Simulation summary

According to r2SCAN+rVV10//rev-vdW-DF2, the reaction SiHCH3* → CH3* + SiH* on Si/Ti-terminated C54-TiSi2(131) (axes a < b < c) (remark: not checked against measurements) has a reaction energy (each species adsorbed separately) of 0.29 eV.
At the r2SCAN+rVV10 level, the band of the N-C stretch of CH3 bonded to N (mixed with the N-C stretch of CH2 bonded to C and N; skeletal bend at Hf bonded to three N and O; the higher in wavenumber of 2 such; 2 modes per cell) at the reacting site after the step O-H* + Hf(NEtMe)4 → O-Hf(NEtMe)3* + HNEtMe on Si(100)-(2×1), with one OH and one H on each dimer, and every OH on the same side of the row (1.2 nm² cell) (remark: the product may have lower forms) shows a mean length of the stretching bonds of 1.451 Å, a Cartesian force constant between the bond's two atoms (along the bond) of 19.9 eV/Å² and a share of the named motion in the band of 26 %.
According to rev-vdW-DF2//r2SCAN+rVV10, Mo(CO)6 adsorbed on a full inhibitor layer of 2,2,6,6-tetramethyl-3,5-heptanedione (enol) (bound by Hthd → C11H19O2* + ½ H2; 1.3 per nm²), less one molecule per cell, on W(110) (clean surface) (supercell area of 1.48 nm²) (remark: not checked against measurements; the adsorbed molecule has taken so much charge that it has all but reacted) has a molecular adsorption energy (negative if bound) of -5.02 eV.
At the r2SCAN+rVV10 level, H2 adsorbed on a full inhibitor layer of isopropanol (bound by iPrOH + OH* → C3H7O* + H2O; 3.6 per nm²) on a-Al₂O₃ with a surface OH coverage of 7.2 per nm² (supercell area of 1.11 nm²) (remark: this method missed its lab check on layers' densities and losses; one patch of a glass that a learned potential made; the slab has a lower form) shows a molecular adsorption energy (negative if bound) of -0.12 eV.
At the r2SCAN ΔSCF on HSE06 geometries level, a Si atom (bonded to 2 O at 1.63 to 1.77 Å with an angle of 102°; 3.3 Å from the defect's centre; 2.5 Å into the amorphous SiO2 from the interface) at interstitial Hf (charge +2; 1.0 Å into the amorphous SiO2 from the interface) in a stack of monoclinic HfO2(001) on amorphous SiO2 (remark: atoms' shifts narrowly missed their lab check; one small model of the interface; includes a wider rearrangement of the stack; atoms move off their sites; a final state kept from drawing electrons into an empty level; the frozen core made Si's shifts 12% too large in test molecules) shows a core-level Si 2p binding-energy shift (relative to the same atom without the defect) of -0.53 eV.
At the ωB97M-V//ωB97X-D3(BJ) level, gaseous SeH(vinyl) (name: hydrido(vinyl)selenium) shows a change in the cation's energy on relaxing from the neutral's geometry of -0.10 eV.
According to HSE06 hybrid DFT, regular In-O bond near the a-Al₂O₃/a-InGaZnO₄ interface (2.0 Å into the amorphous InGaZnO4 from interface 1, total charge 0, reaction: among the atoms of In-O + HF, a step that breaks In-O, In-O, In-O, In-O, Zn-O, O-Al and O-H and forms In-O, In-O, In-F, In-O, O-Al, O-Al and O-H) (remark: one path at one site in one model; a more direct path may be much lower; may include a change elsewhere in the stack; not checked against measurements) has a forward barrier of 0.82 eV and a reverse barrier of 1.41 eV.
At the r2SCAN+rVV10 level, initially clean amorphous InGaZnO₄ with 7.7 O atoms per nm² each replaced by 2 Cl (cell area 1.16 nm²) (remark: a rebuilt layer, which a real surface needn't reach; one patch of a glass that a learned potential made) shows a mean Bader charge before the modification (surface Ga bonded to 1 Cl of the added atoms) of 1.95 e, a mean Bader charge after the modification (surface Ga bonded to 1 Cl of the added atoms) of 1.86 e, a mean length of the intact back bonds to O before the modification (surface Ga bonded to 1 Cl of the added atoms) of 1.863 Å and a mean length of the intact back bonds to O after the modification (surface Ga bonded to 1 Cl of the added atoms) of 1.866 Å.
At the r2SCAN with HSE06 band edges level, an As_O center in tetragonal zirconium oxide (remark: such peaks were too low in GaN; this method missed its lab check on levels) shows an emission peak if radiative (hole capture at charge -1) of 2.19 eV.
According to HSE06 hybrid DFT, interstitial O in amorphous In-Ga-Zn-O with an In:Ga:Zn atomic ratio of 1:3:6 (at a site where it rests at charge 0 as a peroxide ion, with O bonded to Ga at 1.94 Å, Ga at 1.97 Å, Zn at 2.35 Å, and O bonded to Zn at 2.06 Å, Zn at 2.32 Å, Zn at 2.49 Å) (remark: a learned potential made the glass; not checked against measurements, and a related check on crystals missed; the RPA puts such levels lower in energy; one site in one model) has a transition level below conduction band (0/-2) of 1.42 eV.
According to ωB97X-D3(BJ), gaseous TiI3⁻ (triplet, anion of: titanium triiodide) has a Hirshfeld charge on the Ti atom of 0.10 e, a least positive Hirshfeld charge on one I atom of -0.38 e, a most positive Hirshfeld charge on one I atom of -0.34 e, a Hirshfeld spin population on the Ti atom of 1.87, a lowest Hirshfeld spin population on one I atom of 0.02 and a highest Hirshfeld spin population on one I atom of 0.06.
According to ωB97M-V without VV10//ωB97X-D3(BJ), gaseous SnF (name: tin monofluoride) (remark: not checked against measurements) has a mean static electronic polarizability of 7.00 Å³.
At the PBEsol on HSE06 geometries level, Si on Sn's site in rutile SnO2 (space group P42/mnm) (charge +1, spin 1/2, about C2v symmetry, nucleus: Sn with 6 O at 2.03 to 2.24 Å, 2.24 Å from the atom with the most spin, mean of 2 alike) (remark: the isotropic part lacks core polarization) shows an isotropic ¹¹⁹Sn hyperfine coupling a of 131 MHz and an axial ¹¹⁹Sn hyperfine coupling b (A∥ = a + 2b) of 4.33 MHz.
According to ωB97M-V//ωB97X-D3(BJ), gaseous RuMeF3 (name: trifluoro(methyl)ruthenium) (remark: a ground state's spin is unsure) has a change in the anion's energy on relaxing from the neutral's geometry of -0.90 eV.
According to rev-vdW-DF2 on r2SCAN+rVV10 geometries, one H2O molecule in hydrogenated amorphous carbon (a-C:H) with 36% H (modelled as C96H54) (at one cell's bottleneck, in a ring of 17 C atoms, centred 1.56 Å from the nearest atom of the undisturbed glass, closest contact O to H 1.92 Å) (remark: not checked against measurements; the glass is a bond-switching model; for the intact gas, which may also react with the glass) has a barrier to permeation (highest point of the easiest path through the glass, relative to the free gas) of 1.15 eV and a barrier to diffusion (highest point of the easiest path through the glass, relative to the lowest site) of 1.61 eV.
According to RPBE ΔSCF on r2SCAN+rVV10 geometries, a C atom (bonded to 3 H and C; one of 2 alike) of intact adsorbed acetone on bare NiSi(010), in the setting Pnma, whose b is the shortest axis (coverage 0.89 per nm²) (remark: not checked against measurements; the thin slab distorts; the surface is metastable, as it has a lower form) has a core-level C 1s binding-energy shift (relative to C bonded to 3 H and C in gaseous acetone, after adding the adsorbate-free surface's work function) of -2.25 eV.